Task: estimate the PBEsol on HSE06 geometries result for an O vacancy (charge 0; 2.5 Å into the amorphous SiO2 from the Si/SiO2 interface at the channel's lower face; nearest its centre are O at 2.0 Å, O at 2.4 Å and Si at 2.6 Å) in a stack of HfO₂/SiO₂ on a (001)-oriented silicon substrate (remark: atoms' shifts narrowly missed their lab check; one small model of the interface; atoms move off their sites).
Answer: defect-induced initial-state Si 2p core-level shift for one atom 2.9 Å from the defect center -1.36 eV, defect-induced initial-state Si 2p core-level shift for one atom 3.0 Å from the defect center 0.12 eV, defect-induced initial-state O 1s core-level shift for one atom 3.1 Å from the defect center 0.06 eV, defect-induced initial-state O 1s core-level shift for one atom 3.2 Å from the defect center 0.18 eV, defect-induced initial-state Si 2p core-level shift for one atom 3.3 Å from the defect center 0.07 eV and defect-induced initial-state O 1s core-level shift for one atom 3.3 Å from the defect center 0.09 eV

Task: estimate the PBEsol on HSE06 geometries result for an O vacancy (charge 0; 5.8 Å into the amorphous SiO2 from the interface; nearest its centre are Si at 1.2 Å, Si at 1.3 Å and O at 2.1 Å) in a stack of o-Hf₀.₅Zr₀.₅O₂(100) on a-SiO₂ (remark: atoms' shifts narrowly missed their lab check; one small model of the interface; the alloy is an ordered stand-in).
Answer: defect-induced initial-state Si 2p core-level shift for one atom 1.2 Å from the defect center -0.22 eV, defect-induced initial-state Si 2p core-level shift for one atom 1.3 Å from the defect center -0.21 eV, defect-induced initial-state O 1s core-level shift for one atom 2.1 Å from the defect center 0.12 eV, defect-induced initial-state O 1s core-level shift for one atom 2.2 Å from the defect center 0.07 eV, defect-induced initial-state O 1s core-level shift for one atom 2.3 Å from the defect center 0.06 eV and defect-induced initial-state O 1s core-level shift for one atom 2.4 Å from the defect center 0.03 eV

Q: What does PBEsol on HSE06 geometries give for a Si vacancy with added H (charge -1; 3.0 Å into the Si from the interface; nearest its centre are H at 0.6 Å, Si at 1.7 Å and Si at 2.1 Å) in a stack of SiO₂ on (001) silicon (model 3) (remark: atoms' shifts narrowly missed their lab check; one small model of the interface; atoms move off their sites)?
A: The defect-induced initial-state Si 2p core-level shift for one atom 1.7 Å from the defect center is 0.13 eV, the defect-induced initial-state Si 2p core-level shift for one atom 2.1 Å from the defect center is -0.47 eV, the defect-induced initial-state Si 2p core-level shift for one atom 2.5 Å from the defect center is -0.08 eV, the defect-induced initial-state Si 2p core-level shift for one atom 2.7 Å from the defect center is -0.35 eV, the defect-induced initial-state Si 2p core-level shift for one atom 3.2 Å from the defect center is 0.49 eV and the defect-induced initial-state O 1s core-level shift for one atom 3.5 Å from the defect center is -0.37 eV.